* zinc-blende CdTe [F-43m], interstitial Br: the study of a defect (r2SCAN, against HSE06's band edges) defect formation energy E_f (EF at midgap, most favorable chemical potentials) 1.89 eV, interstitial E_f at EF = Eg/2 (elemental chemical potential) 0.81 eV
* monoclinic Cr1 Cu16 O24 Sr7 [No. 8]: r2SCAN bulk modulus B 103 GPa
* orthorhombic Cd3 Mn1 Te4 [No. 25]: r2SCAN+rVV10 density 5.57 g cm⁻³, formation energy ΔEcp relative to the most competing phases 9 meV per atom, cohesive energy 2.70 eV/atom
* TiW2Re [Immm], (112) surface: r2SCAN workfunction 4.76 eV
* rhombohedral hafnium disulphide [No. 166]: HSE06 theoretical bandgap 1.94 eV [measured: HfS2 (P-3m1): band gap 1.9 eV]
* hexagonal Ga3 Hf5 [No. 193], (0001) surface plane: r2SCAN workfunction 3.62 eV
* cubic Ac1 Ir2 [No. 227]: r2SCAN mean atomic volume 20.1 Å³ per atom
* alpha-potassium tetrabromozincate: an optimally tuned hybrid (PBE-based, with a spin-orbit correction) excess of the minimum direct energy gap over Eg as predicted by the optimally tuned hybrid 0.00 eV
* tetragonal Al6 Pd1 Sr1 [No. 123], (001) surface plane: r2SCAN non-dissociative H2 adsorption energy with the r2SCAN functional -0.06 eV
* orthorhombic Au1 Cs3 Sn4 [No. 59]: r2SCAN density 5.07 g cm⁻³, formation energy ΔEcp relative to the most competing phases -44 meV per atom, cohesive energy 2.74 eV/atom
* rhombohedral C2 Ta1 V2 [No. 166]: LDA bulk modulus B 267 GPa
* orthorhombic Nb1 Si1 [No. 63]: r2SCAN, harmonic minimum optical phonon frequency at q = 0 (r2SCAN, imaginary given as negative) 189 cm-1, highest Γ-point phonon frequency without LO-TO splitting (r2SCAN) 462 cm-1, lowest wavenumber of the cell-doubling phonons calculated with r2SCAN (negative if imaginary) 61 cm-1, most negative vibrational frequency with the r2SCAN meta-GGA (0 if all frequencies are real) 0 cm-1, max. phonon freq. (r2SCAN) 480 cm-1, ⟨ωph⟩ (r2SCAN) 264 cm-1
* tetragonal In1 La1 O1 [No. 129]: r2SCAN density 6.02 g cm⁻³, formation energy ΔEcp relative to the most competing phases 74 meV per atom, cohesive energy 5.29 eV/atom, density of states at the Fermi energy 0.47 per eV per atom
* HfZr [P4/mmm], no spin: r2SCAN rigidity modulus 39.8 GPa, E-modulus 105 GPa
* LuCu4Al8 [I4/mmm]: r2SCAN enthalpy of formation -0.32 eV/atom
* cubic Au1 Bi1 Sr2 [No. 225], (111) surface plane: r2SCAN specific surface energy 0.49 J/m2
* orthorhombic Ge1 Mg2 N4 Si1 [No. 31], neutral N vacancy: r2SCAN change in net magnetic moment per vacancy 1 Bohr magnetons
* orthorhombic Cd4 Se3 Te1 [No. 25]: r2SCAN mean atomic volume 30.3 Å³ per atom
* 9R-barium manganite [No. 166]: r2SCAN site magnetic moment (max.) 2.43 Bohr magnetons, saturation magnetic polarisation Js 0.00 T, energy of the lowest non-ferromagnetic order relative to the ferromagnetic state -98 meV per magnetic atom [measured: BaMnO3 (hexagonal, P63/mmc): ordered moment 3 μB (for Mn, 1.8 K)]
* tetragonal bismuth pentafluoride [No. 87]: r2SCAN+rVV10 density 5.98 g cm⁻³, formation energy ΔEcp relative to the most competing phases -116 meV per atom, cohesive energy 3.10 eV/atom [measured: density 5.55 g/cm³ (298 K)]
* tetragonal Al4 Ca1 Ir1 Si2 [No. 123]: r2SCAN density 4.59 g cm⁻³, formation energy ΔEcp relative to the most competing phases -34 meV per atom, cohesive energy 4.71 eV/atom, density of states at the Fermi energy 0.18 per eV per atom
* gallium(III) nitride: HSE06 theoretical lowest direct bandgap 3.25 eV, theoretical band-gap energy (incl. SOC) 3.24 eV [measured: band gap 3.4 eV (hexagonal), band gap 3.4 eV (2H)]
* hexagonal In1 N1 Sc2 [No. 194]: r2SCAN E_form of the lowest-energy stoichiometric antisite pair 3.64 eV
* monoclinic Cs1 Cu1 Pd1 S5 [No. 11]: the study of doping limits (r2SCAN+rVV10, against HSE06's band edges) VBM-referenced Fermi energy at the hole-doping limit 0.20 eV, n-type Fermi-level limit below EC 0.78 eV